A full inhibitor layer of hexanethiol (bound by HexSH → C6H13S* + ½ H2) on clean tungsten (110) surface (inhibitor coverage 6.1 nm⁻² (molecules), 1.48 nm² cell) was studied in rev-vdW-DF2//r2SCAN+rVV10 (remark: r2SCAN+rVV10 missed its lab check on layers' densities and losses), where its average energy change of the reaction per molecule equals -2.52 eV and its adsorption reaction energy of the weakest-bound molecule in the layer (negative = exothermic) equals -2.43 eV. Within r2SCAN+rVV10, a full inhibitor layer of phenylphosphonic acid (bound by PhPO3H2 + OH* → PC6H5O3* + H* + H2O) on amorphous HfO2 with 6.7 OH per 100 Å² of surface (inhibitor coverage 3.3 nm⁻² (molecules), 1.19 nm² cell) (remark: this method missed its lab check on layers' densities and losses; one patch of a glass that a learned potential made; the first product reacted further) is found to have an average energy change of the reaction per molecule of -1.76 eV and an adsorption reaction energy of the weakest-bound molecule in the layer (negative = exothermic) of -1.03 eV.